DFT results

Q: What does PBE0-D3(BJ) give for gaseous VCl3(OEt)?
A: The electric dipole moment is 3.46 D, the HOMO level is -7.55 eV, the computed HOMO-LUMO separation is 3.63 eV, the vibrational zero-point energy is 195.8 kJ/mol, the S⦵(298 K) is 437 J/(mol K) and the harmonic vibrational frequency of the most intense IR band is 1084 cm-1.

Task: estimate the ωB97M-V without VV10//ωB97X-D3(BJ) result for gaseous Si2H5 (name: disilanyl radical).
Answer: electric dipole moment 0.06 D

Q: What does scalar-relativistic r2SCAN give for an isolated neutral Fe–Tl atom pair (lowest-lying state found, taken as positive with the positive pole at Tl)?
A: The electric dipole moment μ(r = 0.35 Å) is -1.09 D, the electric dipole moment μ(r = 0.4 Å) is -0.02 D, the electric dipole moment μ(r = 0.45 Å) is 1.09 D, the electric dipole moment μ(r = 0.5 Å) is 0.19 D, the electric dipole moment μ(r = 0.6 Å) is 1.28 D and the electric dipole moment μ(r = 0.7 Å) is 2.17 D.

Task: estimate the ωB97M-V without VV10//ωB97X-D3(BJ) result for gaseous PH2F (name: fluorophosphine).
Answer: electric dipole moment 1.34 D and static electronic polarizability (α_xx + α_yy + α_zz)/3 4.26 Å3

Task: estimate the ωB97M-V without VV10//ωB97X-D3(BJ) result for gaseous GaH(OtBu) (name: (tert-butoxo)hydridogallium).
Answer: electric dipole moment 1.36 D

Q: What does scalar-relativistic r2SCAN give for an isolated neutral Na–Si atom pair (lowest-lying state found, taken as positive with the positive pole at Si)?
A: The electric dipole moment μ(r = 1.4 Å) is -2.28 D, the electric dipole moment μ(r = 1.5 Å) is -2.79 D, the electric dipole moment μ(r = 1.6 Å) is -3.39 D, the electric dipole moment μ(r = 1.8 Å) is -4.51 D, the electric dipole moment μ(r = 2 Å) is -5.36 D and the electric dipole moment μ(r = 2.2 Å) is -6.01 D.

Task: estimate the ωB97M-V without VV10//ωB97X-D3(BJ) result for gaseous CuBr2 (name: copper dibromide).
Answer: electric dipole moment 0.00 D

Q: What does ωB97M-V without VV10//ωB97X-D3(BJ) give for gaseous AlHI (name: hydridoiodoaluminium)?
A: The electric dipole moment is 1.50 D.

Task: estimate the scalar-relativistic r2SCAN result for an isolated neutral Kr–Hg atom pair (lowest-lying state found, taken as positive with the positive pole at Hg).
Answer: electric dipole moment μ(r = 1.4 Å) -3.93 D, electric dipole moment μ(r = 1.5 Å) -4.09 D, electric dipole moment μ(r = 1.6 Å) -4.15 D, electric dipole moment μ(r = 1.8 Å) -3.99 D, electric dipole moment μ(r = 2 Å) -3.52 D and electric dipole moment μ(r = 2.2 Å) -2.90 D

Task: estimate the scalar-relativistic r2SCAN result for an isolated neutral V–Os atom pair (lowest-lying state found, taken as positive with the positive pole at Os).
Answer: electric dipole moment μ(r = 1.3 Å) -0.19 D, electric dipole moment μ(r = 1.4 Å) -0.69 D, electric dipole moment μ(r = 1.5 Å) -1.21 D, electric dipole moment μ(r = 1.6 Å) -1.64 D and electric dipole moment μ(r = 1.8 Å) -2.22 D

Task: estimate the PBE0-D3(BJ) result for gaseous Ge(iPr-fmd)2 (iPr-fmd: N,N'-diisopropylformamidinato).
Answer: electric dipole moment 2.14 D, HOMO level -5.75 eV, computed HOMO-LUMO separation 5.49 eV, vibrational zero-point energy 1137.2 kJ/mol, S⦵(298 K) 691 J/(mol K) and harmonic vibrational frequency of the most intense IR band 1670 cm-1

Q: What does ωB97M-V without VV10//ωB97X-D3(BJ) give for gaseous SiHF2 (name: difluorosilyl radical)?
A: The electric dipole moment is 1.44 D.

Q: What does scalar-relativistic r2SCAN give for an isolated neutral Sb–W atom pair (lowest-lying state found, taken as positive with the positive pole at W)?
A: The electric dipole moment μ(r = 0.4 Å) is 1.40 D, the electric dipole moment μ(r = 0.45 Å) is 3.28 D, the electric dipole moment μ(r = 0.5 Å) is 0.91 D, the electric dipole moment μ(r = 0.6 Å) is 2.58 D, the electric dipole moment μ(r = 0.7 Å) is 1.51 D and the electric dipole moment μ(r = 0.8 Å) is 1.10 D.

Q: What does PBE0-D3(BJ) give for gaseous MoPhCl5?
A: The electric dipole moment is 4.00 D, the HOMO level is -7.75 eV, the computed HOMO-LUMO separation is 2.66 eV, the vibrational zero-point energy is 254.5 kJ/mol, the S⦵(298 K) is 514 J/(mol K) and the harmonic vibrational frequency of the most intense IR band is 387 cm-1.

Q: What does PBE0-D3(BJ) give for gaseous TaF5(CO)?
A: The electric dipole moment is 1.95 D, the HOMO level is -11.61 eV, the computed HOMO-LUMO separation is 9.05 eV, the vibrational zero-point energy is 48.6 kJ/mol, the S⦵(298 K) is 409 J/(mol K) and the harmonic vibrational frequency of the most intense IR band is 657 cm-1.

Task: estimate the scalar-relativistic r2SCAN result for an isolated neutral F–Cr atom pair (lowest-lying state found, taken as positive with the positive pole at Cr).
Answer: electric dipole moment μ(r = 0.125 Å) -0.45 D, electric dipole moment μ(r = 0.15 Å) -0.01 D, electric dipole moment μ(r = 0.2 Å) 1.37 D, electric dipole moment μ(r = 0.25 Å) 2.29 D, electric dipole moment μ(r = 0.3 Å) 2.33 D and electric dipole moment μ(r = 0.35 Å) 1.95 D

Task: estimate the ωB97M-V without VV10//ωB97X-D3(BJ) result for gaseous Mo(SiH3)F5 (name: pentafluoro(silyl)molybdenum).
Answer: electric dipole moment 2.70 D

Q: What does ωB97M-V without VV10//ωB97X-D3(BJ) give for gaseous Hf(OEt) (name: ethoxohafnium)?
A: The electric dipole moment is 1.18 D.

Q: What does PBE0-D3(BJ) give for gaseous B(iPr)3?
A: The electric dipole moment is 0.00 D, the HOMO level is -7.51 eV, the computed HOMO-LUMO separation is 7.05 eV, the vibrational zero-point energy is 749.3 kJ/mol, the S⦵(298 K) is 473 J/(mol K) and the harmonic vibrational frequency of the most intense IR band is 3029 cm-1.

Task: estimate the ωB97X-D3(BJ) result for gaseous CoH(Si(OSiH3)3)Cp(CO).
Answer: electric dipole moment 3.15 D

Q: What does scalar-relativistic r2SCAN give for an isolated neutral He–Cr atom pair (lowest-lying state found, taken as positive with the positive pole at Cr)?
A: The electric dipole moment μ(r = 0.25 Å) is 0.30 D, the electric dipole moment μ(r = 0.3 Å) is 0.36 D, the electric dipole moment μ(r = 0.35 Å) is 0.46 D, the electric dipole moment μ(r = 0.4 Å) is 0.59 D, the electric dipole moment μ(r = 0.45 Å) is 1.58 D and the electric dipole moment μ(r = 0.5 Å) is 1.77 D.

Q: What does scalar-relativistic r2SCAN give for an isolated pair of neutral Ca and Tl atoms (lowest electronic state found, positive if the Tl end is positive)?
A: The electric dipole moment μ(r = 0.7 Å) is -2.85 D, the electric dipole moment μ(r = 0.8 Å) is -2.25 D, the electric dipole moment μ(r = 0.9 Å) is -3.52 D, the electric dipole moment μ(r = 1 Å) is -4.43 D, the electric dipole moment μ(r = 1.1 Å) is -5.45 D and the electric dipole moment μ(r = 1.2 Å) is -6.39 D.

Q: What does scalar-relativistic r2SCAN give for an isolated neutral Li–Ir atom pair (lowest-lying state found, taken as positive with the positive pole at Ir)?
A: The electric dipole moment μ(r = 0.9 Å) is 1.55 D, the electric dipole moment μ(r = 1 Å) is 1.18 D, the electric dipole moment μ(r = 1.1 Å) is 0.78 D, the electric dipole moment μ(r = 1.2 Å) is 0.35 D, the electric dipole moment μ(r = 1.3 Å) is -2.50 D and the electric dipole moment μ(r = 1.4 Å) is -2.57 D.

Task: estimate the rev-vdW-DF2 result for gaseous Pd(C9H12F6NO2)2 (C9H12F6NO2 has SMILES COCCN=C(C)CC([O-])(C(F)(F)F)C(F)(F)F) (from the crystal with space group P-1, 1 formula unit per primitive cell).
Answer: electric dipole moment 0.00 D, smallest harmonic vibrational wavenumber ν̃_min 14 cm-1, average palladium–oxygen bond length 2.018 Å and average palladium–nitrogen bond length 2.036 Å